Simulation summary

HBr adsorbed on hydroxylated rutile SnO₂(110), with 4.7 terminal OH and 4.7 bridging OH per nm², coverage 0.78 per nm², reacted: split into Br (unbound) and H (on O), 1 Br-H bond opened | rev-vdW-DF2//r2SCAN+rVV10 (remark: not checked against measurements; depends on the slab's thickness; other products may be lower) | reactive adsorption energy E_ads vs. gas-phase adsorbate (more negative = stronger binding) -0.75 eV
α-cristobalite SiO2(101) with 4.9 single silanols per nm², Cl atom (in Cl2OV; bonded to V; one of 2 alike) of the adsorbed product of the step O-H* + VOCl3 → O-VOCl2* + HCl, coverage 0.61 per nm² | PBEsol ΔSCF on r2SCAN+rVV10 geometries (remark: its lab check passed, but had no case like this; the product may have lower forms) | Cl 2p3/2 core ionization energy (relative to the vacuum level of the surface with no adsorbate, calibrated using one experimental peak) 205.52 eV
non-crystalline InGaZnO₄, O atom (bonded to 2 In and 2 Zn; 3.37 Å from the defect) at interstitial H (charge +1; as a hydroxyl; nearest metals Zn at 2.4 Å, Zn at 2.5 Å, Zn at 2.5 Å, In at 2.7 Å and Ga at 2.9 Å) | DFT-r2SCAN (remark: not checked against measurements; a learned potential made the glass; without the cell's charged background, about 0.2 eV higher per unit of positive charge; with the core hole its sign may differ) | initial-state O 1s core-level binding energy shift relative to the O average in the defect-free film -0.06 eV | initial-state oxygen 1s core-electron binding energy minus that of the same atom without the defect 0.04 eV
thorium at the Σ7 (321)[1̄11] symmetric tilt grain boundary in fcc iridium, one solute atom per 0.83 nm² | DFT-r2SCAN (remark: not checked against measurements) | E_seg^FS (substitutional site in bulk Ir → most stable site on either fracture surface, negative = bound) -5.44 eV
an adatom of I on free-standing monolayer 2H-WS2 | DFT-HSE06 (remark: such sites, shapes and spins missed their lab check) | I height above the top atomic layer in charge state 0 2.94 Å | Bader charge of the I atom in charge state 0 -0.13 e | spin magnetic moment per supercell, charge state -1 0.0 Bohr magnetons | shortest I–S interatomic distance at charge -1 3.49 Å | I height above the top atomic layer in charge state -1 2.98 Å | Bader charge of the I atom in charge state -1 -0.68 e
TiN(111) with a mixed O/OH termination (O:OH = 2:1) filling all sites of the next N layer, Ti atom (bonded to 4 Cl, and to O of the surface) of intact adsorbed TiCl4, coverage 1.08 per nm² | r2SCAN on r2SCAN+rVV10 geometries (remark: an idealized termination) | ground-state Bader charge of Ti 2.07 e | final-state Bader charge of Ti, including the core-hole charge 1.72 e | Bader electrons gained by the adsorbate upon core-hole creation (overestimates the charge transfer) 1.17
GaAs:Be (F-43m, [Be] = 1.4×10²¹ cm⁻³, 6.25% of the Ga sublattice), periodic array of neutral dopants, at the undoped r2SCAN lattice, no spin-orbit coupling | DFT-r2SCAN (remark: not checked against measurements) | E_F depth below E_V (undoped host in the RBA, same hole density p) 0.348 eV | N(E_F) of the undoped host with rigid bands at the same hole concentration 6.4e+21 per eV per cm³
SiBr₃CH₃ adsorbate on the Si termination of TiSi(210) (axis convention b < c < a) | rev-vdW-DF2 (remark: this method missed its lab check on binding energies) | harmonic free energy of adsorption at 10 Pa and 200 °C 0.51 eV | harmonic free energy of adsorption at 10 Pa and 300 °C 0.76 eV | harmonic free energy of adsorption at 10 Pa and 400 °C 1.01 eV
bimolecular surface reaction of RuOF₄ and AlH₂ adsorbates to RuOF₃ and AlH₂F adsorbates on the (0001) face of ruthenium | rev-vdW-DF2 (remark: this method missed its lab check; a lower minimum lies just before the saddle; further bonds break past the saddle; the top lies below the separated reactants or products) | E_TS − E_IS, with the reactants adsorbed separately as the initial state -0.56 eV
Al(CH₃)₂F* dissociation to Al(CH₃)₂* + F* at the (110) surface of molybdenum | harmonic transition-state theory on optB88-vdW//rev-vdW-DF2 (remark: the same calculation in rev-vdW-DF2 missed its lab check on barriers; a pose with a barely broken bond is lower) | decadic logarithm of the forward rate coefficient in s⁻¹ at 200 °C 7.4 | decadic logarithm of the forward rate coefficient in s⁻¹ at 300 °C 8.4 | decadic logarithm of the forward rate coefficient in s⁻¹ at 400 °C 9.2
monoclinic hafnium oxide in P2₁/c, baddeleyite structure, axes a < b < c, β = 100°, in biaxial tension in (100), equal strains in the plane, free along its normal | DFT-r2SCAN | min. phonon freq. (4.8% biaxial strain, small-supercell q-points, excl. Γ acoustic modes, imaginary if < 0) 2.39 THz
gas-phase reaction WF5(NMe2) → WF5 + NMe2 | PBE0-D3(BJ) (remark: not checked against measurements) | bond dissociation enthalpy at 298 K 293.6 kJ/mol | entropy of reaction at 298 K and 1 bar 204 J/(mol K)